Computed values

formula; system; functional; remark; transition-state energy (relative to the separated reactants) [eV]; activation barrier (from the adsorbed state) [eV]; shift of the transition-state energy by the inhibitor (inhibited less uninhibited surface, each at its best site) [eV]; reaction energy (from the separated reactants to the adsorbed products) [eV]
amorphous SiO₂ film surface with an areal OH density of 4.1/nm²; "reaction O-H* + Ru(cymene)(chd) → O-Ru(cymene)(chd·H)* (Ru(cymene)(chd) = (1,3-cyclohexadiene)(p-cymene)ruthenium) at a full inhibitor layer of bis(dimethylamino)dimethylsilane (bound by SiMe2(NMe2)2 + H* → SiC4H12N* + C2H7N; 2.1 per nm²), less one molecule per cell,, surface cell area 1.45 nm²"; optB88-vdW//r²SCAN+rVV10; "not checked against measurements; one patch of a glass that a learned potential made; the reference layer relaxed to a lower form; the slab has a lower form"; -0.51; 0.78; 0.47; -0.72